Computed values

clean Cu(111), Sb atom (bonded to 3 Cu of the surface) of reacted SbBr3 (split into Sb (on Cu) and 3 × Br (on Cu)), coverage 1.14 per nm² by RPBE ΔSCF on r²SCAN+rVV10 geometries (remark: not checked against measurements; other products may be lower) → Sb 3d5/2 BE shift from Sb with 3 bonded Br neighbors in SbBr3 vapor (WF of the adsorbate-free surface added) -5.34 eV